Task: estimate the PBEsol on HSE06 geometries result for a substitutional Ca impurity at the Ga site adjacent to a substitutional In impurity at the Ga site in β-gallia in No. 12 (charge +1, spin 1, on the Ga site with 6 O at a mean 2.00 Å and the Ga site with 6 O at a mean 2.00 Å, about C1 symmetry, nucleus: Ca with 6 O at 2.13 to 2.32 Å, part of the defect, 2.32 Å from the atom with the most spin).
Answer: ⁴³Ca quadrupolar coupling constant CQ 3.57 MHz and local spin population from Voronoi analysis -0.005 electrons

Task: estimate the HSE06 result for a substitutional Ge impurity at the Y site adjacent to the O vacancy in cubic yttrium(III) oxide in No. 206 (ground-state structure at each charge state q) (remark: not checked against measurements).
Answer: thermodynamic transition level ε(+1/-1) relative to the valence band maximum at a hydrostatic volumetric strain of -1.5% 4.399 eV, thermodynamic transition level ε(+1/-1) relative to the valence band maximum at a hydrostatic volumetric strain of +1.5% 4.280 eV, thermodynamic transition level +1/-1 above the valence band edge for -2% biaxial strain on (001), in the most stable defect orientation 4.404 eV, thermodynamic transition level +1/-1 above the valence band edge for +2% biaxial strain on (001), in the most stable defect orientation 4.240 eV, ε(+1/-1) − E_VBM for the lowest-energy orientation under [110] uniaxial stress at -1% strain 4.338 eV and ε(+1/-1) − E_VBM for the lowest-energy orientation under [110] uniaxial stress at +1% strain 4.310 eV

Q: What does rev-vdW-DF2 give for O(ads) on Ir(111) with an existing CN coverage of 6.8 nm⁻² (supercell area of 1.03 nm²) (remark: the layer rearranges into a higher form than its reference, and a lower one may exist; the search may have missed a lower arrangement of the layer)?
A: The net adsorbate charge (Bader partitioning of the electron density) is -0.70 e, the change in work function due to adsorption is 0.81 eV and the largest harmonic frequency of the adsorbed species is 521 cm^-1.

Q: What does optB88-vdW//rev-vdW-DF2 give for Al(Me-amd)(C2H5)2 adsorbed on Al/Ir-terminated IrAl(110) (Me-amd: N,N'-dimethylacetamidinate) (remark: the same calculation in rev-vdW-DF2 missed its lab check on binding energies)?
A: The ΔG of adsorption at 300 °C and a pressure of 10 Pa, harmonic adsorbate model is -0.03 eV and the ΔG of adsorption at 400 °C and a pressure of 10 Pa, harmonic adsorbate model is 0.33 eV.

Task: estimate the PBEsol result for adsorbed atomic F on the (111) surface of Co in Fm-3m (unreconstructed, with the B step (close-packed, with a triangular microfacet), on the vicinal (332) surface with terraces 11.3 Å wide, one F per 7.3 Å of step, with F in the terrace's middle, in an hcp hollow, bonded to 3 Co of the terrace) (remark: converged only to about 0.04 eV).
Answer: work-function shift Δφ with respect to the clean surface 0.08 eV

Q: What does LAK on r2SCAN geometries give for an O atom (bonded to 3 In; 3.41 Å from the defect) at interstitial H (charge -1; as H on metal; nearest metals In at 1.7 Å, In at 3.1 Å, In at 3.1 Å, In at 3.2 Å and In at 3.5 Å) in amorphous In2O3 (remark: such values missed their lab check; a learned potential made the glass; usually not the lowest form at this charge; includes a lasting rearrangement of the glass)?
A: The ¹⁷O quadrupole coupling constant (C_Q) is 4.32 MHz.

Task: estimate the r2SCAN result for interstitial Ca (Ca_i) diffusion in Ta4N5 in No. 87.
Answer: Bader atomic charge of calcium in the transition-state configuration 1.36 e, magnetic moment of Ca at the transition state 0 μ_B, transition-state relaxation volume 20.4 Å^3 and shortest Ca–N separation in the transition-state geometry 2.03 angstrom

Q: What does PBEsol on HSE06 geometries give for a substitutional Ge impurity at the Zr site adjacent to a substitutional Ta impurity at the Zr site in monoclinic zirconium oxide in No. 14 (charge 0, spin 1/2, about C1 symmetry, nucleus: O with 1 Ge at 1.84 Å and 2 Zr at 2.12 to 2.16 Å, 1.84 Å from the atom with the most spin) (remark: this charge is never the stable one)?
A: The ¹⁷O Fermi contact term is -60.3 MHz, the ¹⁷O anisotropic HFCC A_aniso (A∥ = A_iso + 2A_aniso) is -12.3 MHz, the ¹⁷O quadrupole coupling constant is -4.40 MHz and the local spin population from Voronoi analysis is 0.080 electrons.

Q: What does LAK on r2SCAN geometries give for a Ga atom (bonded to 4 O; 3.61 Å from the defect) at an O vacancy with one H 3.4 Å away (charge +1; as H on metal; the missing O was bonded to 2 Ga and 1 Zn; the metals nearest to the vacant site are Ga at 1.7 Å, Ga at 2.0 Å, Zn at 2.1 Å, Ga at 3.3 Å and Zn at 3.4 Å) in amorphous oxide of Ga and Zn in the atomic ratio 2:1 (remark: such values missed their lab check; a learned potential made the glass; the sign means little, as η is near 1)?
A: The NQCC C_Q for Ga-71 is 9.5 MHz.

Task: estimate the r2SCAN+rVV10 result for a gain peak (mostly the antisymmetric deformation of CH3 bonded to Si; the lower in wavenumber of 2 such) in the infrared difference spectrum (after less before, reacting groups only, field normal to the surface, 20 cm-1 line width) of the step SiMe3(NMe2) → SiMe3* + NMe2* on bare hexagonal La2O3(0001) (1.2 nm² cell) (remark: not checked against measurements; the product may have lower forms).
Answer: ΔIIR gained per cell (equal-height single line) 1.5 km/mol

Task: estimate the r2SCAN ΔSCF on HSE06 geometries result for an added F atom (bonded to 1 Si at 1.68 Å and 1 Ga at 2.09 Å with an angle of 120°; 1.0 Å into the amorphous SiO2 from the interface at the Ga face (0001) of GaN) at an O vacancy with added F (charge 0; spin moment 1 μB; 1.0 Å into the amorphous SiO2 from the interface at the Ga face (0001) of GaN) in a stack of SiO2/GaN (polar faces) (remark: atoms' shifts narrowly missed their lab check; one small model of the interface; the mean of any spin-split line).
Answer: fluorine 1s core-electron binding energy (ref. GaN VBM, single-line experimental calibration) 685.24 eV

Task: estimate the HSE06 on r2SCAN geometries result for an O atom (bonded to 1 Ga and 3 Zn at 1.86 to 2.03 Å) in a-In–Ga–Zn–O with cation ratio In:Ga:Zn = 1:3:6 (sample 6, generated by quenching, no defect introduced) (remark: such values missed their lab check; a learned potential made the glass).
Answer: ¹⁷O quadrupole coupling constant (C_Q) 3.06 MHz

Task: estimate the PBE0-D3(BJ) on r2SCAN+rVV10 geometries result for the reaction Si-O + NH3 → Si-NH2 + H-O of one molecule with one Si-O bond in amorphous-phase ZrSiO4 (lowest of all such bonds tested) (remark: the same calculation in r2SCAN+rVV10 missed its lab check on reaction energies; a learned potential made the glass; the search is unsure in glasses with a metal).
Answer: reaction energy relative to the gas-phase molecule and the pristine glass (negative = exothermic) -0.97 eV

Task: estimate the HSE06 result for H at an interstitial site in amorphous Sn-Zn oxide (Sn:Zn = 1:1 at. ratio) (site average) (remark: a learned potential made the glass; not checked against measurements; leaves out levels buried in the valence band, so may be too shallow; some of its traps are shallow in r2SCAN, and may ionise in a larger cell).
Answer: filled Kohn-Sham defect level relative to the conduction band minimum, charge -1, as a hydroxyl beside two trapped electrons -0.92 eV

Q: What does HISS give for a substitutional Ag impurity at the Si site in α-quartz silicon(IV) oxide (overall spin moment 1 μB when the defect charge is -2, 0 μB when it is -3, metastable arrangement when it is -2) (remark: an unsure charge correction; such values missed their lab check)?
A: The E_rel (q = -2, from the q = -3 geometry) is 1.78 eV and the E_rel (q = -3, from the q = -2 geometry) is 1.47 eV.

Task: estimate the HSE06+D3(BJ) result for interstitial H near the interface of amorphous SiO2 on monolayer MoS2 (5.1 Å into the amorphous SiO2 from interface 2, bonded to 1 O at charge +1, bonded to 1 Si at charge -1) (remark: one site in one model; a metastable level; its depth differs with its charge; this method missed its lab check).
Answer: energy separation from the monolayer MoS2 VBM up to the (0/-1) transition level 1.34 eV, E_CBM(monolayer MoS2) − ε(0/-1) 0.78 eV, 0/-1 trap level above the valence band edge of amorphous SiO2 4.09 eV and (0/-1) charge transition level below the CBM of amorphous SiO2 3.38 eV